We ran DFT (PBEsol) on Mg2Y4GeSb3 [Amm2] and found that its mean nearest-neighbour distance of Sb is 2.935 Å.